## PtPdGe₂S₈ [C2/m]
r2SCAN+rVV10 results
theoretical band gap E_g: 0.72 eV

## Cs₃Cl₂Br [P3̄m1], (112̄0) face, 9.9 Å thick
LAK results
remark: doubtful: it includes the strain energy of another functional's geometry
E_surf: 0.24 J/m^2

## InTi₄GeN₂ [P6̄m2], (112̄0) face, 7.6 Å thick
r2SCAN+SOC results
E_vac − E_F: 3.55 eV

## HfCuSi2 [P4/nmm]
PBEsol results
V/N: 14.8 Å^3/atom

## HgZn4S3Se2 [Imm2]
PET-MAD-S 1.6+D3(BJ) (machine-learned potential) results
Voigt–Reuss–Hill shear modulus: 25.86 GPa
Hill Young's modulus E_H: 68.80 GPa
polycrystalline Poisson's ratio ν (Hill average): 0.330
longitudinal wave velocity of the polycrystalline aggregate: 4.312 km s⁻¹
isotropic aggregate V_S: 2.171 km s⁻¹
Debye temperature Θ_D from the average sound velocity: 259.9 K

## Al₂MnV [F4̄3m], (110) face, 8.3 Å thick
HSE06 results
remark: doubtful
magnetization M: 0.27 Bohr magnetons per atom

## Ag₂Pd₉Cr [P4/mmm], Mo_Cr defect, site fraction 1/4
PBEsol results
remark: not the ground state; doubtful
ΔE_sub: -0.60 eV

## SnAg₂Mg [P4/mmm]
HSE06 results
density of states N(E) averaged over approximately E_F ± 0.4 eV: 0.249 states/eV per atom

## SrAgTaS4 [P21/m], (100) surface, 11.8 Å film
rev-vdW-DF2 results
E_vac − E_VBM: 5.90 eV

## Ti₃Zr₃Ge₂Si [P6̄2m], (101̄0) face, 12.1 Å thick
PBEsol results
E_surf: 2.34 J/m^2

## Bi₄Sb₂SeTe₈ [Cm], free-standing 2D crystal, 1-layer
BEEF-vdW results
remark: doubtful
E_vac − E_VBM: 5.50 eV

## PdBr₃ [C2/m], free-standing 2D crystal, 1-layer
r2SCAN+D3(BJ) results
formation energy from the elements: -0.41 eV atom⁻¹

## Sn₆Se₂S₃ [C2]
PET-OMAD-S (machine-learned potential) results
formation energy from the elements: -0.34 eV atom⁻¹

## Zr₁₂C₆AsP₂Se₃ [P6̄2m]
LDA results
density of states N(E) averaged over approximately E_F ± 0.4 eV: 0.381 states/eV per atom

## MoTi₂C₂Si [P6̄m2]
PBEsol results
density of states N(E) averaged over approximately E_F ± 0.4 eV: 0.421 states/eV per atom

## La4N2O [R-3m], (11-20) surface, 7.2 Å film
r2SCAN results
average nearest-neighbor distance: 2.369 Å
film thickness measured between the outermost atomic centers: 5.728 Å
minimum atomic pair distance r_min: 2.267 Å

## SnGe₅Si₈ [R3m], Sn_Ge⁰ defect (site 1 of 5), simulation box of 42 atoms
r2SCAN results
density of states N(E) averaged over approximately E_F ± 0.4 eV: 0.077 states/eV per atom

## CuAu₄Pd₃ [C2/m], Va_Pd⁰ defect (next to 8 Au and 4 Pd), simulation box of 32 atoms
PBEsol results
remark: doubtful: the average over energy may be far from the value at the Fermi level itself, and can even change the other way
density of states N(E) averaged over approximately E_F ± 0.4 eV: 0.508 states/eV per atom

## Zn₂Pd₅Mg [I4/mmm], (100) face, 8.2 Å thick
PBEsol results
density of states N(E) averaged over approximately E_F ± 0.2 eV: 0.262 states/eV per atom

## RhCo2Ag [P3m1], Ni substituting for Co (next to 9 Co and 3 Rh), 1 in 18
r2SCAN+rVV10 results
spin polarization near the Fermi level: -47.07 %
net spin magnetisation per cell: 39.3 μ_B
largest on-site spin moment: 2.137 μ_B

## RhTi₂ [I4/mmm], (001) face, 14.5 Å thick
vdW-DF-C09 results
theoretical band gap E_g: 0.00 eV
expt.: bulk RhTi2 (phase not stated): band gap = 0 eV (a metal, no gap)

## Bi₂AuRb₂Cs₃ [R3̄m], (101̄0) face, 5.5 Å thick
PBEsol results
EA: 1.75 eV

## half-Heusler BiPdYb, Ybᵢ⁰ defect, simulation box of 24 atoms
PBEsol results
remark: doubtful
density of states N(E) averaged over approximately E_F ± 0.4 eV: 5.658 states/eV per atom

## Al₄NiRu₃ [Pmmm], Co_Ni defect, site fraction 1/4
MGGAC results
density of states N(E) averaged over approximately E_F ± 0.4 eV: 0.558 states/eV per atom